DFT results

DFT-PBEsol predicts that inverse perovskite Sc$_{3}$InN has a B$_{0}$ of 115 GPa.
DFT-PBEsol predicts that Zn2Si2Bi3Sb (space group C2) has an isotropic shear modulus μ (Hill approximation) of 23.55 GPa, a VRH-averaged elastic modulus E of 60.72 GPa, a Poisson's ratio (Hill) of 0.289, a speed of sound (longitudinal, polycrystalline) of 3.466 km s⁻¹, an aggregate shear-wave velocity V$_{S}$ of 1.887 km s⁻¹ and an elastic-constant Debye temperature T$_{D}$ of 203.1 K.
PBEsol+DMFT predicts that tetragonal Pb$_{4}$MnSe$_{2}$Te$_{3}$ (space group I4mm, no. 107) (remark: not the ground state) has a maximum long-time d-shell magnetic moment in the paramagnetic phase of 4.852 μB and a maximum short-time (τ = 0) d-shell moment of 4.868 μB.
SevenNet-l3i5+D3(BJ) (machine-learned potential) gives InSbSe3 (space group Cmc21) a lowest zone-center optical phonon frequency (negative if imaginary) of 14.41 1/cm.